Simulation summary

crystal, symmetry, system, functional, remark, result
reaction Rh(CH2CHCHCH2)Cp(g) + 9 O2(g) → Rh(s) + 9 CO2(g) + 11/2 H2(g), -, -, RPBE//rev-vdW-DF2, "this method missed its lab check, putting depositions too far uphill", reaction energy without zero-point or thermal corrections -36.10 eV; Gibbs free energy of reaction at 200 °C and 1 bar partial pressure of each gas -39.05 eV; Gibbs free energy of reaction at 300 °C and 1 bar partial pressure of each gas -39.53 eV; Gibbs free energy of reaction at 400 °C and 1 bar partial pressure of each gas -40.02 eV
4-atom silver nucleus on the clean TiC(100) surface, -, most stable 3D or vertical isomer, r²SCAN+rVV10, -, "closest Ag···Ag contact within the cluster 2.71 Å; distance to the nearest surface C atom 2.15 Å; Bader charge transfer from the cluster to the support (positive when the cluster loses electrons) 0.30 e; μ_spin(cluster), Hirshfeld 0.0 μB; cluster–support adhesion energy, E_adh (gas-phase cluster fixed in the adsorbed geometry as reference, positive for binding) 5.23 eV"
the gas-phase ion-pair formation e⁻ + Ru(Me-amd)2(CO)2 → Ru(Me-amd)(CO)2⁺ + Me-amd⁻ + e⁻, -, "Me-amd: N,N'-dimethylacetamidinato", r²SCAN-D4//ωB97X-D3(BJ), not checked against measurements; a ground state's spin is unsure, thermochemical threshold Eth(0 K) 8.49 eV
titanium, P63/mmc, "nitrogen interstitial migration, top of the minimum-energy path for diffusion along [001], 5 Ti in the first coordination shell of N", DFT-r2SCAN, -, shortest nitrogen-titanium distance 1.93 Å; N offset from the nearest ideal Ti position 1.55 Å; N hop length 1.66 Å
amorphous Ga-Zn oxide (Ga:Zn = 1:5), -, "O atom (bonded to 1 Ga and 2 Zn at 1.83 to 1.94 Å), defect-free, quenched sample 2", r²SCAN with semicore states, such values missed their lab check; a learned potential made the glass, NQCC C_Q for ¹⁷O 4.85 MHz
"O2/Pt(111), clean surface", -, "undissociated, 0.94 molecules/nm²", vdW-DF2, -, shortest bond from adsorbate O to surface Pt 2.05 Å
"amorphous SiO2 with 4.1 OH per nm², carrying the product of Ru(chd)(CO)3 → Ru(chd)(CO)2* + CO", -, "reaction Ru(chd)(CO)2* + H2 → RuH(CO)2(chd·H)*, 1.45 nm² cell, gas at 10 Pa", transition-state theory on ωB97M-V//r²SCAN+rVV10, "not checked against measurements; one patch of a glass that a learned potential made; the precursor's own reaction is doubtful; the product can fall back, so it assumes a further step that takes 1 s; the slab has a lower form; with estimated vibrations", "log10 of net reaction events per site per second at 150 °C, disregarding competing reactions -18.4; log10 of net reaction events per site per second at 250 °C, disregarding competing reactions -14.5; log10 of net reaction events per site per second at 350 °C, disregarding competing reactions -11.8; log10 of net reaction events per site per second at 450 °C, disregarding competing reactions -10.8"
amorphous In2O3, -, "O atom (neighbours In at 2.08 Å (which has 5 O), In at 2.21 Å (6 O), In at 2.27 Å (4 O), In at 2.35 Å (6 O); 3.32 Å from the defect) at an O vacancy (charge +1; the missing O was bonded to 3 In; nearest metals In at 2.0 Å, In at 2.1 Å, In at 2.5 Å, In at 3.4 Å and In at 3.7 Å)", DFT-r2SCAN, a learned potential made the glass; this form is never the stable one in HSE06, s-orbital spin population in the atom's PAW sphere 0.004 electrons; on-site p spin magnetisation within the PAW radius 0.065 electrons
interstitial O2 molecule in 4:2:3 amorphous In-Ga-Zn oxide (ratio In:Ga:Zn), -, -, DFT-r2SCAN, "a learned potential made the glass; not checked against measurements, and a related check on crystals missed", σ[ε(-1/-2)] across void-adjacent sites 0.31 eV; σ[ε(0/-2)] across void-adjacent sites 0.27 eV; σ[ε(0/-1)] across void-adjacent sites 0.21 eV
antipolar orthorhombic (Pbca) ZrO2 with Y on 18.8% of the cation sites and compensating vacancies on 4.69% of the O sites, -, "stress-free, one quasi-random Zr26Y6O61 cell", DFT-PBEsol, the antipolar phase is strongly distorted; a more distorted form of the stress-free antipolar phase is lower, "shortest edge length of the pseudo-cubic unit cell 5.089 Å; pseudocubic lattice parameter bpc, with apc ≤ bpc ≤ cpc 5.146 Å; long-axis lattice parameter of the pseudocubic cell 5.240 Å"
Al(CH3CH(CH2)CH3)(iPr-amd) adsorbed on Al/Ni-terminated NiAl(110), -, "iPr-amd: N,N'-diisopropylacetamidinate", rev-vdW-DF2, -, "net Bader charge of the adsorbate 0.37 e; work-function difference between the surface with and without the adsorbate, one adsorbate per 1.64 nm² -1.04 eV; wavenumber of the stiffest harmonic adsorbate mode 3051 1/cm"
reaction of RuF5 with N2H4 to form Ru(NH2NH)F4 and HF in the gas phase, -, -, r²SCAN-D4//ωB97X-D3(BJ), the same calculation in ωB97M-V missed its lab check on activation energies, enthalpy of the doublet transition state relative to the separated reactants at 298 K -93.1 kJ/mol